At the binary-encounter-Bethe (BEB) theory on G0W0 levels//ωB97X-D3(BJ) level, gaseous Mo(C2Me2)(CO)4 (name: (2-butyne)tetracarbonylmolybdenum) (remark: not checked against measurements) shows a total electron-impact ionization cross section at the peak of 28.6 Å² and an electron energy at the ionization cross section maximum of 80 eV.

At the binary-encounter-Bethe (BEB) theory on Hartree-Fock orbitals with an ωB97M-V threshold level, gaseous As(iPr)Cl2 (name: dichloro(isopropyl)arsine) (remark: this method missed its lab check) shows a total electron-impact ionization cross section at the peak of 17.4 Å².

According to binary-encounter-Bethe (BEB) theory on G0W0 levels//ωB97X-D3(BJ), gaseous Ru(CO)4(PH3) (name: tetracarbonyl(phosphine)ruthenium) (remark: not checked against measurements) has a total electron-impact ionization cross section at the peak of 22.9 Å² and an electron energy at the ionization cross section maximum of 82 eV.

According to binary-encounter-Bethe (BEB) theory on G0W0 levels//ωB97X-D3(BJ), gaseous ZnBrI (name: bromoiodozinc) (remark: this method missed its lab check) has a total electron-impact ionization cross section at the peak of 12.3 Å².

According to binary-encounter-Bethe (BEB) theory on Hartree-Fock orbitals with an ωB97M-V threshold, gaseous GeMe3(OCH2CF3) (name: trimethyl(2,2,2-trifluoroethoxy)germane) (remark: this method missed its lab check) has a total electron-impact ionization cross section at the peak of 18.9 Å².

At the binary-encounter-Bethe (BEB) theory on G0W0 levels//ωB97X-D3(BJ) level, gaseous In(NMe2)3 (name: tris(dimethylamido)indium) (remark: this method missed its lab check) shows a total electron-impact ionization cross section at the peak of 31.1 Å².

At the binary-encounter-Bethe (BEB) theory on G0W0 levels//ωB97X-D3(BJ) level, gaseous MoCl3 (name: molybdenum trichloride) (remark: not checked against measurements) shows a total electron-impact ionization cross section at the peak of 15.2 Å² and an electron energy at the ionization cross section maximum of 69 eV.

According to binary-encounter-Bethe (BEB) theory on Hartree-Fock orbitals with an ωB97M-V threshold, gaseous As(SiH3) (name: (silyl)arsenic) (remark: this method missed its lab check) has a total electron-impact ionization cross section at the peak of 8.89 Å².

At the binary-encounter-Bethe (BEB) theory on G0W0 levels//ωB97X-D3(BJ) level, gaseous WOF4 (name: tetrafluorooxotungsten) (remark: not checked against measurements) shows a total electron-impact ionization cross section at the peak of 9.81 Å² and an electron energy at the ionization cross section maximum of 114 eV.

At the binary-encounter-Bethe (BEB) theory on G0W0 levels//ωB97X-D3(BJ) level, gaseous PHCl (name: chlorohydridophosphorus) (remark: this method missed its lab check) shows a total electron-impact ionization cross section at the peak of 7.63 Å².

At the binary-encounter-Bethe (BEB) theory on G0W0 levels//ωB97X-D3(BJ) level, gaseous Mn(CF3)(CO)5 (name: pentacarbonyl(trifluoromethyl)manganese) (remark: not checked against measurements) shows a total electron-impact ionization cross section at the peak of 23.3 Å² and an electron energy at the ionization cross section maximum of 103 eV.

At the binary-encounter-Bethe (BEB) theory on G0W0 levels//ωB97X-D3(BJ) level, gaseous PH2(NEtMe) (name: (ethylmethylamino)phosphine) (remark: this method missed its lab check) shows a total electron-impact ionization cross section at the peak of 15.9 Å².

At the binary-encounter-Bethe (BEB) theory on Hartree-Fock orbitals with an ωB97M-V threshold level, gaseous SiF(OSiH3) (name: fluoro(siloxo)silicon) (remark: this method missed its lab check) shows a total electron-impact ionization cross section at the peak of 8.63 Å².

At the binary-encounter-Bethe (BEB) theory on Hartree-Fock orbitals with an ωB97M-V threshold level, gaseous GeCl2(OtBu) (name: (tert-butoxo)dichlorogermanium) (remark: this method missed its lab check) shows a total electron-impact ionization cross section at the peak of 20.2 Å².

At the binary-encounter-Bethe (BEB) theory on G0W0 levels//ωB97X-D3(BJ) level, gaseous W(OH)2 (name: dihydroxotungsten) (remark: not checked against measurements; a ground state's spin is unsure) shows a total electron-impact ionization cross section at the peak of 10.9 Å² and an electron energy at the ionization cross section maximum of 70 eV.

According to binary-encounter-Bethe (BEB) theory on Hartree-Fock orbitals with an ωB97M-V threshold, gaseous AlMe(NH2) (name: amido(methyl)aluminium) (remark: this method missed its lab check) has a total electron-impact ionization cross section at the peak of 9.08 Å².

At the binary-encounter-Bethe (BEB) theory on Hartree-Fock orbitals with an ωB97M-V threshold level, gaseous SiCpH2 (name: (cyclopentadienyl)dihydridosilicon) (remark: this method missed its lab check) shows a total electron-impact ionization cross section at the peak of 15.0 Å².

According to binary-encounter-Bethe (BEB) theory on G0W0 levels//ωB97X-D3(BJ), gaseous Ti(SH)4 (name: tetrakis(sulfanyl)titanium) (remark: not checked against measurements) has a total electron-impact ionization cross section at the peak of 20.7 Å² and an electron energy at the ionization cross section maximum of 62 eV.

At the binary-encounter-Bethe (BEB) theory on G0W0 levels//ωB97X-D3(BJ) level, gaseous Al(vinyl)Cl (name: chloro(vinyl)aluminium) (remark: this method missed its lab check) shows a total electron-impact ionization cross section at the peak of 12.1 Å².

At the binary-encounter-Bethe (BEB) theory on Hartree-Fock orbitals with an ωB97M-V threshold level, gaseous BH(NHMe)2 (name: bis(methylamino)borane) (remark: this method missed its lab check) shows a total electron-impact ionization cross section at the peak of 12.4 Å².

According to binary-encounter-Bethe (BEB) theory on Hartree-Fock orbitals with an ωB97M-V threshold, gaseous Pt(OH)(dmap) (name: (1-dimethylamino-2-propoxo)(hydroxo)platinum) (remark: not checked against measurements) has a total electron-impact ionization cross section at the peak of 23.9 Å² and an electron energy at the ionization cross section maximum of 82 eV.

At the binary-encounter-Bethe (BEB) theory on G0W0 levels//ωB97X-D3(BJ) level, gaseous SnCl2(NH2)2 (name: diamidodichlorotin) (remark: this method missed its lab check) shows a total electron-impact ionization cross section at the peak of 15.8 Å².

At the binary-encounter-Bethe (BEB) theory on Hartree-Fock orbitals with an ωB97M-V threshold level, gaseous GeH2(SMe2) (name: (dimethyl sulfide)dihydridogermanium) (remark: this method missed its lab check) shows a total electron-impact ionization cross section at the peak of 14.2 Å².

According to binary-encounter-Bethe (BEB) theory on G0W0 levels//ωB97X-D3(BJ), gaseous GaMeF2 (name: difluoro(methyl)gallium) (remark: this method missed its lab check) has a total electron-impact ionization cross section at the peak of 8.06 Å².